First-principles data

Compound & Symmetry & Case & Method & Remark & Result \\
\hline
beta-Ga$_{2}$O$_{3}$ & C2/m, No. 12 & As interstitial defect & r2SCAN with HSE06 band edges & further charges may be stable & number of unpaired electrons (q = +5) 0.00; number of unpaired electrons (q = +3) 0.00; number of unpaired electrons (q = +1) 0.00; number of unpaired electrons (q = 0) 1 \\
Eu(ClO4)3 & P63/m & (10-10) surface, ending in half a plane of O over half a plane of O and Cl & DFT-r2SCAN & - & E$_{surf}$ 0.11 J m⁻² \\
HP2-SiS$_{2}$ & P2$_{1}$/c, No. 14 & S self-interstitial & r2SCAN with HSE06 band edges & - & number of unpaired electrons (q = +1) 1; number of unpaired electrons (q = 0) 0.00; number of unpaired electrons (q = -2) 0.00 \\
hexagonal NaPO$_{3}$NH$_{3}$ & P6$_{3}$, No. 173 & N self-interstitial & r2SCAN with HSE06 band edges & - & E(1+/0) - E$_{VBM}$ 2.21 eV; E$_{CBM}$ - E(1+/0) 4.85 eV; E(0/1−) - E$_{VBM}$ 3.67 eV; E$_{CBM}$ - E(0/1−) 3.40 eV; E(1−/3−) - E$_{VBM}$ 5.13 eV; E$_{CBM}$ - E(1−/3−) 1.94 eV \\
rhombohedral AlGaF$_{6}$ & R-3, No. 148 & substitutional O on the F site & r2SCAN with HSE06 band edges & - & 300 K emission peak width (FWHM) for capture of a VBM hole by the -1 charge state 0.86 eV \\
orthorhombic Ir$_{2}$LaSi(010) & Cmcm, No. 63 & outermost layer Ir, subsurface La & DFT-r2SCAN & - & mean tensile surface stress (τ$_{11}$ + τ$_{22}$)/2 2.2 N/m \\
monoclinic NpYCl$_{6}$ & C2, No. 5 & - & r2SCAN+rVV10 & - & net magnetisation M of the isolated layer 4 μB per formula unit; layer height h from lowest to highest nucleus 3.02 angstrom; repeat distance per layer in the bulk 5.82 angstrom; shortest distance between atoms in adjacent layers 3.65 angstrom \\
monoclinic Mo$_{3}$Bi$_{10}$O$_{24}$ & C2, No. 5 & substitutional Pb on the Bi site, 4c site (0.24, 0.48, 0.81), most favorable growth conditions for this defect & r2SCAN with HSE06 band edges & - & defect formation energy at mid-gap 0.18 eV \\
rutile TiO2 & P42/mnm & F on O's site next to a vacancy of Ti & DFT-HSE06 & sensitive to the host's soft mode; F_O–v_Ti(+2) can rearrange into a lower defect; the host may rearrange around F_O–v_Ti(+2); a lower state of F_O–v_Ti(+2) may be missing; F_O–v_Ti can rearrange into a lower defect; the host may rearrange around v_Ti(0) & E$_{bind}$ (energy released on pairing) for Fermi level at the host's own trapped hole's level 0.48 eV \\
GaAs & - & complex of substitutional In on the Ga site and substitutional N on the As site & DFT-HSE06 & - & E$_{bind}$ (energy released on pairing) for In$_\text{Ga}^{×}$ + N$_\text{As}^{×}$ → (In$_\text{Ga}$–N$_\text{As}$)$^{×}$ 0.27 eV \\
quartz-type GeO$_{2}$ & - & complex of substitutional Hf on the Ge site and substitutional P on the Ge site & DFT-HSE06 & the host may rearrange around Hf_Ge–P_Ge(-1); the host may rearrange around P_Ge(-1) & E$_{bind}$ (energy released on pairing) for E$_{F}$ at the CBM 0.80 eV \\
scheelite-type MoCaO$_{4}$ & - & Mo-on-Ca antisite defect & DFT-HSE06 & - & zero-phonon line for hole capture in charge state +1 2.62 eV; relaxation energy for hole capture in charge state +1 1.08 eV; average phonon energy for hole capture in charge state +1 73 meV; classical barrier for nonradiative hole capture in charge state +1 0.55 eV; emission maximum assuming radiative hole capture by a center of charge +1 1.54 eV; 300 K emission peak width (FWHM) for capture of a VBM hole by the +1 charge state 0.70 eV \\
triclinic C$_{20}$H$_{10}$BF$_{2}$N$_{3}$S$_{4}$ & P-1, No. 2 & C vacancy defect, 2i site at (0.26, 0.98, 0.23), in equilibrium with the host's decomposition products & r2SCAN+rVV10 with HSE06 band edges & - & defect formation energy at mid-gap 0.52 eV \\
orthorhombic MgNa$_{2}$Cl$_{4}$(010) & Pbam, No. 55 & outermost layer Na, subsurface Cl, from the bulk band edges & DFT-HSE06 & - & EA 1.90 eV \\
RhSbS3 & Pnma & Rh on Sb's site & r2SCAN with HSE06 band edges & - & E(0/1−) - E$_{VBM}$ 0.59 eV; E$_{CBM}$ - E(0/1−) 0.65 eV; E(1−/2−) - E$_{VBM}$ 0.97 eV; E$_{CBM}$ - E(1−/2−) 0.27 eV \\
HgBeS2 & Pna21 & (010) surface, ending in S over HgBe, from the bulk band edges & DFT-r2SCAN & - & EA 4.20 eV \\